1. Tl2GeTe5 [P4/mbm]: r2SCAN+rVV10 volume 32 Å³ per atom
2. Sm3Ni6Ga2 [Im-3m], (100) surface, no spin: r²SCAN surface energy 1.5 J/m²
3. alpha-quartz SiO2 [P3221], Fe on Si's site: the study of a defect (r2SCAN, against HSE06's band edges) defect's formation energy in mid-gap, under the growth that favours it 1.32 eV
4. Zr2Sb [I4/mmm], (110) surface: r²SCAN work function 3.7 eV
5. AgW31 [Fm-3m], (211) face: r²SCAN surface energy 3.6 J/m²
6. NiAs-type ScTe, (10-10) face: the study of adsorption in HSE06 (starting from r2SCAN+rVV10's structures) adsorption energy of H by HSE06 -0.98 eV, adsorption energy of CH3 by HSE06 -0.20 eV, adsorption energy of H less that of CH3 by HSE06 -0.78 eV
7. Cu3LaO4 [Pm-3n], (110) face: RPBE adsorption energy of O by RPBE 2.12 eV, adsorption energy of OH by RPBE 0.57 eV, adsorption energy of O less that of OH by RPBE 1.55 eV
8. Li2CuO2 [C2/m], (20-1) surface: r²SCAN adsorption energy of H by r2SCAN 0.38 eV, adsorption energy of S by r2SCAN 1.06 eV, adsorption energy of H less that of S by r2SCAN -0.67 eV